Calculated properties

Task: estimate the ωB97X-D3(BJ) result for the protonolysis reaction ReF6 + (CH3)2NNH2 → Re(CH3N(CH3)NH)F5 + HF in the gas phase.
Answer: Re–F bond distance (reacting bond, first reactant) 1.82 angstrom, Mayer bond order (MBO) of the reactive Re–F bond in the first reactant 1.07, Re Hirshfeld charge (first reactant) 0.92 e, separation between the H and N atoms of the second reactant's reacting bond 1.01 angstrom and Mayer bond index for the H-N bond that reacts in the second reactant 0.99

Task: estimate the ωB97X-D3(BJ) result for the gas-phase ligand-exchange TS for ReF6 + AlI3 → ReF5I + AlFI2 (doublet path, step 1 of 2).
Answer: r(Re–F) of the scissile bond 1.97 angstrom, MBO(Re–F) for the bond broken during the reaction 0.58, r(Al–I) of the scissile bond 2.48 angstrom, MBO(Al–I) for the bond broken during the reaction 1.01, Re–I separation for the bond created by the reaction 3.63 angstrom and rhenium-iodine bond order from Mayer analysis for the bond that the reaction forms 0.28